[DFT (LDA)] CuInP₂S₆ single layer adopting the CuInP₂S₆-type lattice, in a form with no polar shift, on its own relaxed lattice (remark: not checked against measurements): energy measured from the polar state = 206.59 meV per 10-atom cell
[transition-state theory on r2SCAN-D4//PBE0-D3(BJ)] gas-phase reaction InH2(vinyl) → InH3 + C2H2 (remark: not checked against measurements): log10[k∞(200 °C)/s⁻¹] = -9.1, log10[k∞(300 °C)/s⁻¹] = -5.2, log10[k∞(400 °C)/s⁻¹] = -2.4
[PBE0-D3(BJ)//ωB97X-D3(BJ)] the gas-phase dissociative ionization e⁻ + SbOF2 → SbF2⁺ + O + 2 e⁻ (remark: not checked against measurements): thermochemical threshold at 0 K = 11.85 eV
[DFT-HSE06] Ga on S's site in free-standing monolayer GaS (remark: the same atoms are lower as another defect; such values missed their lab check): (0/+) thermodynamic transition level above the valence band edge = 0.83 eV, (0/+) thermodynamic transition level below the conduction band edge = 2.41 eV, vacuum-aligned ε(+1/0) = -5.95 eV
[PBEsol + transition-state theory with r2SCAN vibrations] isolated Ca adatom on I4/mmm-phase Al₄Ca(112) with Al surface termination, unreconstructed surface, lowest-energy termination (remark: the same calculation in r2SCAN missed its lab check on pure metals' adatoms): log10 of the surface-defect hopping diffusivity in cm²/s at 300 °C, transverse to [1̄10] = -11.8, log₁₀ δD (surface mass transport, cm³/s, 100 °C, across [1̄10], stoichiometric) = -38.8, log₁₀ δD (surface mass transport, cm³/s, 300 °C, across [1̄10], stoichiometric) = -27.5, log₁₀ δD (surface mass transport, cm³/s, 400 °C, across [1̄10], stoichiometric) = -24.4
[HISS] near-interface C_Si defect in SiO₂/4H-SiC(11̄00), 1.1 Å into the 4H-SiC from interface 1, at a site bonded to 3 C + 1 O (remark: one site in one model; a metastable level in HSE06; includes a wider rearrangement of the stack; its rebonding leaves an atom further out short of a bond; the same calculation in HSE06 missed its lab check): +2/+1 trap level above the valence band edge of 4H-SiC = 0.37 eV
[RPBE on PBEsol geometries] Ru in No. 194, Y_Ru at the prismatic ⟨a⟩ edge dislocation, slip vector 1/3⟨11-20⟩, slip plane (11̄00), dislocation line parallel to [0001], linear defect density 1 per 8.5 Å (remark: the same calculation in r2SCAN missed its lab check in other metals): defect–dislocation binding energy, positive for attraction = 3.39 eV
[r2SCAN+rVV10] m-phase ZrO₂ (P21/c) containing yttrium at 6.25% and tantalum at 6.25% of all cations, epitaxially strained to the (001) plane of the polar phase at 0% biaxial strain, in its own lowest-energy orientation, single Zr₂₈Y₂Ta₂O₆₄ SQS: crystallographic density = 6.128 g/cm³, effective polar phonon frequency = 344 cm-1
[r2SCAN with half a core hole] amorphous multicomponent oxide with In, Ga and Zn cations in a mole ratio of 1:3:2, O atom (neighbours Ga at 1.87 Å (which has 4 O), Ga at 1.88 Å (4 O), Ga at 2.04 Å (5 O)), quenched sample no. 2, free of defects, convolved with a 1 eV broadening function, energies calibrated on the observed peak of ZnO (remark: such values missed their lab check; a learned potential made the glass): onset energy of the oxygen K-edge NEXAFS spectrum at the 0.25 Mb level = 533.06 eV, normalized first moment of the O K-edge XAS spectrum over 528–548 eV = 538.88 eV, O K-edge XAS peak position (1st of 2 peaks) = 535.4 eV, photon energy of O K-edge absorption peak 2 of 2 = 543.0 eV
[r2SCAN with a full core hole] amorphous multicomponent oxide with In, Ga and Zn cations in a mole ratio of 5:1:3, O atom (neighbours Zn at 1.94 Å (which has 4 O), In at 2.16 Å (6 O), In at 2.17 Å (6 O), In at 2.23 Å (6 O)), quenched sample no. 4, free of defects, convolved with a 1 eV broadening function, energies calibrated on the observed peak of ZnO (remark: such values missed their lab check; a learned potential made the glass): onset energy of the oxygen K-edge NEXAFS spectrum at the 0.25 Mb level = 532.18 eV, normalized first moment of the O K-edge XAS spectrum over 528–548 eV = 538.03 eV, O K-edge XAS peak position (1st of 2 peaks) = 534.0 eV, photon energy of O K-edge absorption peak 2 of 2 = 538.8 eV
[r2SCAN+rVV10 + harmonic transition-state theory on rescaled rev-vdW-DF2 geometries and vibrations] outward diffusion of H at the Ru/Si-terminated CsCl-type RuSi(110) surface, H_sub → H_ads without quantum tunneling, 1.4 atoms nm⁻², minimum-energy sites, subsurface site taken within the first 2.15 Å (remark: not checked against measurements): log₁₀(k/s⁻¹) at 200 °C = 13.0, log₁₀(k/s⁻¹) at 300 °C = 13.1, log₁₀(k/s⁻¹) at 400 °C = 13.1
[r2SCAN+rVV10] Sr-doped polar orthorhombic ZrO₂ (Pca2₁) with Sr on 3.12% of cation sites and charge-compensating vacancies on 1.56% of O sites, ε = -1% (biaxial), (001) film, Zr₃₁SrO₆₃ SQS supercell, uniform P reversal along the tetragonal-mediated path (remark: this method missed its lab check; real films switch at far lower fields): E_c,int from the path's maximum slope, forward direction = 8.6 MV/cm, backward intrinsic coercive field (maximum-slope estimate from the switching path) = 4.3 MV/cm